DFT results

Formula	Symmetry	System	Theory	Remark	Formation energy [eV]
Ba4Mg2RhCu	P-6m2	neutral antisite rhodium on the magnesium sublattice (RhMg) (next to 3 Cu), 32-atom cell, from the pure elements	r2SCAN+D3(BJ)+SOC	doubtful: it includes the strain energy of another functional's geometry	-0.7
Rb2ZnGe	Cmcm	neutral zinc vacancy (VZn), 32-atom cell, from the pure elements	vdW-DF3-opt2	doubtful: it includes the strain energy of another functional's geometry	1.5
Ba2ScFeO6	Fm-3m	neutral Sc vacancy, 40-atom cell, from the pure elements	HSE06	not the ground state; doubtful: it includes the strain energy of another functional's geometry	13.9
InAuNiSn	P3m1	neutral antisite indium on the nickel sublattice (InNi) (next to 2 Au, 3 In and 3 Sn), 36-atom cell, from the pure elements	SevenNet-l3i5 (machine-learned potential)	-	1.1
Sc4Ir3Ag	R-3m	neutral antisite silver on the iridium sublattice (AgIr) (14-fold site), 32-atom cell, from the pure elements	r2SCAN	-	1.7
tetragonal GeP	I4mm	neutral phosphorus vacancy (VP), 32-atom cell, Ge-rich	HSE06	doubtful: it includes the strain energy of another functional's geometry	1.4
HgZn5Te6	R3	neutral tellurium vacancy (VTe) (site 1 of 4), 24-atom cell, from the pure elements	MACE-MPA-0 (machine-learned potential)	-	1.6
Y2In3Al3N8	P-4	neutral In-on-Al antisite (site 1 of 2), 32-atom cell, from the pure elements	HSE06	-	3.1
BaSr2Hf3O9	P4/mmm	neutral Sr interstitial, 30-atom cell, from the pure elements	LAK	doubtful: it includes the strain energy of another functional's geometry	9.1
Sr4Ga3Ge	Pmm2	neutral oxygen interstitial defect (O_i), 32-atom cell, from the pure elements	BEEF-vdW	doubtful: it includes the strain energy of another functional's geometry	-4.3
YRu2Zn2C	P4/mmm	neutral zinc interstitial (Zn_i), 24-atom cell, from the pure elements	PBEsol	-	2.4
In7GaTe8	C2	neutral indium vacancy (VIn) (site 4 of 5), 32-atom cell, from the pure elements	SOGGA11	doubtful: it includes the strain energy of another functional's geometry	0.4